Computed values

1. BaSbTe2F (P21/m): vdW-DF3-opt2 magnetization M 0.00 μB per atom
2. In2Ta4N3 (P-6m2, no. 187): HSEsol magnetization M 0.00 μB per atom
3. CsCuWTe4 (I-4, no. 82): r2SCAN+rVV10 magnetization M 0.00 μB per atom
4. Ga(NH2)F2 (Pnma): vdW-DF3-opt2 magnetization M 0.00 μB per atom
5. LaCoSi3 (I4mm, no. 107): r²SCAN magnetization M 0.00 μB per atom
6. CuV2O6 (P-1, no. 2): HSE06 (remark: the magnetic order is undecided) magnetization M 0.11 μB per atom
7. TlInSeS (R3m, no. 160): r2SCAN+rVV10 magnetization M 0.00 μB per atom
8. HfSnS4 (P2/c, no. 13): HSE06+D3 magnetization M 0.00 μB per atom